Computed values

Within HSE06 hybrid DFT, rhombohedral AgBiSe2 (at a pressure of 1.5 GPa) is found to have a relative volume change of -2.422 %. Within r2SCAN meta-GGA, tetragonal RaCr2Bi2 in I4/mmm (at a pressure of 1 GPa) is found to have a relative volume change of -2.345 %. rhombohedral Sn3Zn2Te5 in R-3m (at a pressure of 2 GPa) was studied in r2SCAN meta-GGA, where its relative volume change equals -3.686 %. Within r2SCAN meta-GGA, hexagonal NdRh6Ge4 in P-6m2 (at a pressure of 16 GPa) is found to have a relative volume change of -6.746 %. Within r2SCAN meta-GGA, monoclinic Ca2RhZnO6 in C2/m (at a pressure of 10 GPa) is found to have a relative volume change of -5.736 %. Within HSE06 hybrid DFT, tetragonal Ba2GaO3Br in P4/nmm (at a pressure of 3 GPa) is found to have a relative volume change of -7.715 %. Within r2SCAN meta-GGA, tetragonal Y2SiCrO8 in I-4 (at a pressure of 4 GPa) is found to have a relative volume change of -2.297 %. Within HSE06 hybrid DFT, tetragonal In3Ga2P4As in I-4m2 (at a pressure of 3 GPa) is found to have a relative volume change of -3.904 %. rhombohedral Si5CSn4 in R3m (at a pressure of 3 GPa) was studied in r2SCAN meta-GGA, where its relative volume change equals -3.646 %. Within r2SCAN+D3(BJ), trigonal Hf2ZrNbS8 in P3m1 (at a pressure of 8 GPa) is found to have a relative volume change of -12.66 %. tetragonal ZrTiIr4Cu2 in P4/mmm (at a pressure of 8 GPa) was studied in r2SCAN meta-GGA, where its relative volume change equals -2.979 %. trigonal NaPdAu3C6N6 in P312 (at a pressure of 4 GPa) was studied in r2SCAN meta-GGA, where its relative volume change equals -10.82 %. Within HSE06 hybrid DFT, hexagonal CsRbNaAs in P63mc (at a pressure of 2 GPa) is found to have a relative volume change of -12.39 %. Within rVV10, triclinic C22H18O2 in P-1 (at a pressure of 1 GPa) is found to have a relative volume change of -6.063 %. Within r2SCAN+D3(BJ), Mo4ReS6Te4 in R3m (at 1 GPa) is found to have a relative volume change of -2.119 %. KNaAl2Ge2 in P4mm (at 4 GPa) was studied in DFT (PBEsol), where its relative volume change equals -10.12 %. Within HSE06+D3, orthorhombic CO2 in Pnma (at a pressure of 4 GPa) is found to have a relative volume change of -22.47 %. Within HSE06+D3, C6F15P in R-3 (at 1.5 GPa) is found to have a relative volume change of -9.116 %. Within r2SCAN meta-GGA, rhombohedral Rh2Pd3 in R-3m (at a pressure of 4 GPa) is found to have a relative volume change of -1.737 %. Within r2SCAN+D3(BJ), rhombohedral CS14 in R-3m (at a pressure of 1.5 GPa) is found to have a relative volume change of -9.306 %. tetragonal RbGeO in I4/mmm (at a pressure of 3 GPa) was studied in r2SCAN meta-GGA, where its relative volume change equals -11.43 %. trigonal HfV8Mo2W in P3m1 (at a pressure of 10 GPa) was studied in r2SCAN meta-GGA, where its relative volume change equals -4.226 %. Within HSE06 hybrid DFT, ZnS in P3m1 (at 6 GPa) is found to have a relative volume change of -6.669 %. rhombohedral ordered Si0.4Ge0.6 in R3m (at a pressure of 3 GPa) was studied in HSE06 hybrid DFT, where its relative volume change equals -3.284 %.